Simulation summary

crystal	space group	system	method	result	experiment
Pt2ThGe2	P4/nmm, #129	-	r²SCAN+D3(BJ)	DOS within ~0.2 eV of E_F 0.347 states/eV per atom	-
TaZrSe2Te2	P-6m2, #187	lattice fixed to that of WTaSe2Te2	DFT (PBE)	DOS within ~0.2 eV of E_F 0.836 states/eV per atom	-
SnPd2Ge	Pmn2_1, #31	uniaxial strain ε = -3% along [100]	DFT (LDA)	DOS within ~0.2 eV of E_F 0.234 states/eV per atom; tension-positive uniaxial stress -1.598 GPa	-
C15 Pt2Ca	-	P = 1.5 GPa	AM05	DOS within ~0.2 eV of E_F 0.683 states/eV per atom	-
InAgSe2	P4/nmm, #129	-	RPBE	DOS within ~0.2 eV of E_F 0.283 states/eV per atom	-
Mo2NbZrN4	P2/m, #10	+1.5% (001) biaxial strain, out-of-plane dimension fixed	DFT (PBEsol)	DOS within ~0.2 eV of E_F 0.340 states/eV per atom; strain energy 10.46 meV/atom; mean biaxial stress (tension positive) 10.22 GPa	-
WTiHfC	P-6m2, #187	-	vdW-DF2	DOS within ~0.2 eV of E_F 0.957 states/eV per atom	-
MnAs	Pnma, #62	-	MS2	DOS within ~0.2 eV of E_F 0.538 states/eV per atom; spin polarization ratio near the Fermi energy -28.89 %; largest atomic spin magnetic moment 1.887 μ_B	MnAs (NiAs type, P63/mmc): ordered moment = 3.5 μB (powder, for Mn, 130 K, magnetic form factor extrapolated to zero scattering vector, neutron diffraction)
NiAuSb2	P-3m1, #164	-	DFT (PBEsol)	DOS within ~0.2 eV of E_F 0.441 states/eV per atom; mean Fermi speed 6.715 10⁵ m/s	-
PdCo3	C2/m, #12	moments aligned ferromagnetically	DFT (PBEsol)	DOS within ~0.2 eV of E_F 0.993 states/eV per atom; mean Fermi speed 3.015 10⁵ m/s; spin polarization ratio near the Fermi energy -72.34 %; largest atomic spin magnetic moment 1.726 μ_B	-
PtNiGeSi	Pmc21	-	DFT (PBE)	DOS within ~0.2 eV of E_F 0.254 states/eV per atom	-
MoN	P6_3/mmc, #194	ε_biax = -2.4% in the (0001) plane	DFT (PBEsol)	DOS within ~0.2 eV of E_F 0.357 states/eV per atom; strain energy 28.18 meV/atom; mean biaxial stress (tension positive) -19.98 GPa	-